Calculated properties

At the HISS level, B1 S2 Se1 Y4 [No. 74] (Imma-type order, 62% pairs of dissimilar atoms) shows a density of states within about 0.4 eV of the Fermi energy of 0.264 states/eV per atom.
According to DFT-PBEsol, Co1 Ga1 Ge1 [No. 62] has a density of states within about 0.4 eV of the Fermi energy of 0.593 states/eV per atom.
According to rev-vdW-DF2, Fe1 Mg4 Ni4 Ru3 Ti4 [No. 215] has a density of states within about 0.4 eV of the Fermi energy of 0.502 states/eV per atom.
According to DFT-PBEsol, Hg3 Pb1 Te4 [No. 8] (remark: doubtful: a label or description may not fit the structure that was computed) has a density of states within about 0.4 eV of the Fermi energy of 0.240 states/eV per atom and a relative energy vs. Amm2 ordering of -0.047 meV atom⁻¹.
According to HISS, Pd5 Pt6 Si1 [No. 65] (keeping the Pt6Ni5Si lattice) has a density of states within about 0.4 eV of the Fermi energy of 0.656 states/eV per atom.
According to DFT-r2SCAN, Al9 Nb1 Ti2 [No. 12] (+2% equibiaxial strain in (001)) has a density of states within about 0.4 eV of the Fermi energy of 0.329 states/eV per atom, a strain energy of 9.579 meV atom⁻¹ and an avg. in-plane stress (+ = tension) of 4.866 GPa.
According to WC, NiVO4 [P2/c] (at 3 GPa) has a density of states within about 0.4 eV of the Fermi energy of 0.418 states/eV per atom, a spin polarisation in the vicinity of the Fermi level of 40.11 % and a largest local magnetic moment (spin contribution) of 0.690 μ_B.
At the DFT-PBEsol level, TaFePt2 [I4/mmm] (spins up-up-down) shows a density of states within about 0.4 eV of the Fermi energy of 0.704 states/eV per atom, a spin polarisation in the vicinity of the Fermi level of -13.09 %, a largest local magnetic moment (spin contribution) of 2.241 μ_B and an energy relative to the FM-initialized state of 88.81 meV per Fe atom.